Compound & Space group & System & Method & Remark & Result \\
\hline
CdCl₂ (cadmium chloride) & R3̄m & - & r2SCAN+D3(BJ) & - & electron band mass 0.38 mₑ \\
As1 Ga1 In2 P2(010) surface & Imm2 & film 18.4 angstroms in thickness & HSE06@PBE & - & ionization potential 5.33 eV \\
CuSe & F-43m & (110) surface, 7.6 Å film & PBE+D3 & - & E_vac − EF 5.52 eV \\
InTl2GaSe4 & P2/m & (110) surface, 17.0 Å film & PBEsol & - & average nearest-neighbour interatomic distance 2.639 angstrom; height difference between the highest and lowest nuclei in the film 16.92 angstrom; min. internuclear distance 2.423 angstrom \\
Rh2 Si2 Y1(100) surface & I4/mmm & film 4.0 angstroms in thickness & LDA & doubtful & E_vac − EF 4.27 eV \\
Pd1 Pt3 Si2 Sn2 Ti4 & Cmm2 & - & PBE0 & doubtful: it includes the strain energy of another functional's geometry & energy relative to the composition-weighted average of Ti₄PdPt₃Sn₄ and Ti₄PdPt₃Si₄ in their P4̄3m forms 27.04 meV/atom \\
C54-titanium disilicide(010) surface & - & film 10.3 angstroms in thickness & revPBE & doubtful: it includes the strain energy of another functional's geometry & surface energy σ 1.76 J m⁻² \\
Pt3 S2 Se4 & C2/m & neutral point defect V_Pt (next to 4 S and 2 Se), 27-atom host supercell, chemical potentials taken from the elemental phases & PET-OMAD-S (machine-learned potential) & doubtful: it includes the strain energy of another functional's geometry & formation energy 3.26 eV \\